First-principles data

compound & space group & system & experiment & theory & remark & result \\
\hline
ordered W$_{0.5}$Mo$_{0.5}$S$_2$ & - & Ga$_{\mathrm{W}}$ defect in a sheet, x_Ga = 16.7% & - & DFT (PBE) & - & work function 5.50 eV \\
Ta3NiSi4 & Pm & As substituting for Si (next to 2 Ni, 3 Si and 4 Ta), 6.25% As & - & DFT (PBEsol) & - & density of states within about 0.4 eV of the Fermi level 0.462 states/eV per atom \\
PdCo & - & (001) surface slab, approximately 9 Å thick, {311} in cubic notation, with rhodium replacing the outermost palladium & - & DFT (PBEsol) & - & mean distance to the nearest neighbour 2.479 Å; height between the outermost atoms 7.093 Å; distance from a replaced site to the nearest atom of the rest of the film 2.459 Å \\
Hf2GeSi3 & C2 & (100) surface, 4.4 Å film & - & DFT (r2SCAN) & doubtful: it includes the strain energy of another functional's geometry & surface energy 1.48 J/m² \\
L10 NiFe & P4/mmm & (110) surface, 3.5 Å film & - & DFT (r2SCAN) & - & net moment 1.89 μB per atom \\
ordered Hf$_{0.5}$Ti$_{0.5}$N & P4/mmm & - & - & DFT (LDA) & - & density of states within about 0.2 eV of the Fermi level 0.392 states/eV per atom; mean Fermi velocity 7.659 10⁵ m/s \\
Co$_3$Fe$_2$Ru & P4/mmm & - & - & DFT (r2SCAN) & - & theoretical band gap 0.00 eV \\
PdNiSi2 & P21/m & - & - & DFT (LDA) & - & lowest optical phonon at the zone centre (negative if imaginary) 131.1 cm⁻¹ \\
NiCoFe$_2$ & P4/mmm & (110)-oriented surface, 8.2 Å slab & - & DFT (PBE) & - & surface energy 1.89 J/m² \\
Si5GeN8 & Pm & O substituting for N (site 5 of 8), 1 in 16 & - & SevenNet-0 (machine-learned potential) & - & substitution energy -1.12 eV \\
IrRhO$_4$ & Cmmm & V$_{\mathrm{Ir}}^{0}$ defect, relative to the pure elements, supercell of 24 atoms & - & WC & doubtful: it includes the strain energy of another functional's geometry & defect formation energy 4.55 eV \\
Mg3La & Fm-3m & (110) surface, 7.9 Å film & - & DFT (PBEsol) & - & mean distance to the nearest neighbour 3.145 Å; distance between the film's outermost nuclei 5.487 Å; shortest distance between two atoms 3.063 Å \\
GaInPAs & P3m1 & - & - & DFT (PBEsol) & - & lattice constant a 4.057 Å; lattice constant c 13.48 Å \\
silicon-I & - & Li$_{\mathrm{i}}^{0}$ defect, relative to the pure elements, supercell of 32 atoms & - & AM05 & doubtful: it includes the strain energy of another functional's geometry & defect formation energy 0.14 eV \\
WTaS$_2$Se$_2$ & P3m1 & As$_{\mathrm{S}}$ defect (next to 3 W), -2.4% equibiaxial strain parallel to (0001), As doping level 25% & - & DFT (r2SCAN) & doubtful & density of states within about 0.4 eV of the Fermi level 0.530 states/eV per atom \\
hcp scandium & - & (0001)-oriented surface, 7.6 Å slab & Sc (hcp, P63/mmc): work function = 3.5 eV & rSCAN & - & work function 3.79 eV \\
ordered Ga$_{0.8}$Al$_{0.2}$P & Imm2 & (100)-oriented surface, 7.8 Å slab & - & HSE06@PBE & doubtful: the k-points may have missed a band edge, or a crossing of bands & theoretical band gap 2.03 eV \\
MoW$_2$Si$_6$ & Fmmm & (100)-oriented surface, 4.6 Å slab & - & DFT (PBE) & - & surface energy 2.20 J/m² \\
ordered Zr$_{0.25}$Ti$_{0.75}$O$_2$ & Cmmm & (010)-oriented surface, 9.8 Å slab & - & rigid-ion Morse (force field) & - & surface energy 1.85 J/m² \\
perovskite magnesium metagermanate & Pnma & (001)-oriented surface, 5.0 Å slab & - & WC & doubtful: it includes the strain energy of another functional's geometry & surface energy 1.31 J/m² \\
Au$_3$SbS$_3$ & R3c & - & - & SevenNet-l3i5 (machine-learned potential) & - & bulk modulus 20 GPa \\
WMoSi4 & P4/mmm & (101) surface, 5.9 Å film & - & PW91 & - & work function 4.98 eV \\
rutile SnO2 & P42/mnm & (100) surface, 12.1 Å film & SnO2 (P42/mnm): electron affinity = 4.8 eV & RPBE+D3 & - & electron affinity 6.56 eV \\
YLuPCl & R3m & (11$\bar{2}$0)-oriented surface, 7.8 Å slab & - & DFT (PBEsol) & - & mean distance to the nearest neighbour 2.661 Å; distance between the film's outermost nuclei 6.144 Å; shortest distance between two atoms 2.595 Å \\
MoAs (molybdenum monoarsenide) & P6$_3$/mmc & - & - & DFT (PBEsol) & - & density of states within about 0.2 eV of the Fermi level 0.479 states/eV per atom \\
In$_2$GaAlSb$_4$ & No. 25 & - & - & PBE+D3(BJ) & - & volume 32.3 Å³ per atom \\
ordered PbS$_{0.8}$Se$_{0.2}$ & I4/mmm & - & - & DFT (LDA) & - & bulk modulus 64 GPa \\
ZrHf$_2$S$_6$ & C2/m & nanosheet, 1L nanosheet & - & HSE06@PBE & - & electron affinity 4.80 eV \\
ordered PbS$_{0.5}$Te$_{0.5}$ & R$\bar{3}$m & (11$\bar{2}$0)-oriented surface, 4.4 Å slab & - & DFT (PBE) & - & electron affinity 3.32 eV \\
Heusler Co$_2$VSi & - & (110)-oriented surface, 4.0 Å slab & - & SevenNet-0 (machine-learned potential) & - & surface energy 1.77 J/m² \\
TaSi2 & I4/mmm & (101) surface, 9.1 Å film & TaSi2 (P6222): work function = 4.71 eV (298 K) & DFT (r2SCAN) & - & work function 4.86 eV \\
hexagonal lanthana & - & (11$\bar{2}$0)-oriented surface, 9.8 Å slab & - & HSE06@PBE & - & ionization potential 4.97 eV \\